Computed values

An O atom (bonded to 4 In at 2.17 to 2.23 Å) in In-Ga-Zn oxide (amorphous, 3:2:1 metal atomic ratio) (defect-free quenched configuration #8) was studied in HSE06 on r²SCAN geometries (remark: such values missed their lab check; a learned potential made the glass), where its nuclear quadrupole coupling constant C_Q of ¹⁷O equals -2.23 MHz.